{"formula": "one C atom on free-standing pristine monolayer 1H-MoS2", "case": "at its deepest site", "xc": "HSE06-D3(BJ) on r2SCAN+rVV10 geometries", "remark": "a lower state that displaces an atom of the sheet isn't counted", "calculated Γ-point energy gap Eg in a supercell with 81 sheet atoms [eV]": 2.27}
{"formula": "one F atom on free-standing monolayer h-BN with a Stone–Wales defect", "case": "the relaxed defect's two sides differ, and one is called the upper, where it lands from above", "xc": "r2SCAN+rVV10", "remark": "the atom heals the defect", "calculated Γ-point energy gap Eg in a supercell with 72 sheet atoms [eV]": 2.11}
{"formula": "one CO2 molecule on free-standing monolayer h-BN with a triangular 16-atom hole (ten B and six N) whose 12 rim atoms are replaced by O", "case": "the relaxed defect's two sides differ, and one is called the upper, in its physisorption well on the way in from above", "xc": "HSE06-D3(BJ) on r2SCAN+rVV10 geometries", "calculated Γ-point energy gap Eg in a supercell with 112 sheet atoms [eV]": 6.06}
{"formula": "one hydrogen atom on free-standing monolayer hexagonal BN with a 21.8° tilt boundary made of pentagons and heptagons, with B–B bonds", "case": "the relaxed defect's two sides differ, and one is called the upper, where it lands from above", "xc": "HSE06-D3(BJ) on r2SCAN+rVV10 geometries", "remark": "the gap may be that of the cell's other boundary", "calculated Γ-point energy gap Eg in a supercell with 96 sheet atoms [eV]": 2.19}